First-principles data

Crystal, Space group, System, Method, Remark, E_f [eV per atom], experiment
Hf2S3Se, -, sheet, rVV10, -, -1.51, -
ScGaN2, P4/mmm, -, LDA, -, -1.24, -
Mg4CdS5, R3m, -, MACE-MPA-0 (machine-learned potential), -, -1.26, -
SiSn, Pm-3m, -, rSCAN, doubtful: it includes the strain energy of another functional's geometry, 0.68, -
Hg3S2Te, I4/mmm, -, PBE, -, 0.06, -
CdSiH3F3, Pmmm, -, SevenNet-l3i5 (machine-learned potential), -, -1.19, -
TaSiC2, P3m1, -, PET-MAD-S 1.6 (machine-learned potential), -, -0.11, -
AlSc3N4, Pmmm, -, PBE, -, -1.88, -
InGaC3N6, R3c, -, LDA, doubtful: it includes the strain energy of another functional's geometry, -0.18, -
FeCoPdMn, Pmmm, -, SevenNet-l3i5 (machine-learned potential), doubtful: it relaxed to a cell whose proportions differ from the given one's by over 8%, 0.02, -
Ti2MnCo, P4/mmm, -, PBE, -, -0.41, -
PbZrBr6, P312, -, r²SCAN+D3(BJ), -, -1.61, -
beta-Ni3Sb, -, -, PET-OMat-S (machine-learned potential), -, -0.10, "Ni3Sb (δ, Pmmn): formation enthalpy -75.3 kJ/mol"
LiTaF3, P63/mmc, -, PBEsol, -, -1.88, -
Ba2LaRuO6, R-3, -, LDA, doubtful: it includes the strain energy of another functional's geometry, -2.76, -
PbAlAsSe, P4/mmm, -, PET-OMat-S (machine-learned potential), -, -0.16, -
TaNb2TiC3, R3m, -, r²SCAN+SOC, doubtful: it includes the strain energy of another functional's geometry, -0.73, -
La2FeNiIn, Pbam, -, PBE, -, -0.28, -
K4LiAlF8, C2/m, -, PET-MAD-S 1.6 (machine-learned potential), -, -3.33, -
TaNb4P5, R-3m, -, PET-OMat-S (machine-learned potential), -, -0.56, -
Hg3Bi2, P-3m1, -, r²SCAN, doubtful: it includes the strain energy of another functional's geometry, 0.15, -
SbBPAs, R3m, -, PBE, doubtful: it includes the strain energy of another functional's geometry, 0.25, -
W2In2PGe, Amm2, -, LDA, -, 0.06, -
CdPbBi2, P-4m2, -, LAK, doubtful: it includes the strain energy of another functional's geometry, 0.26, -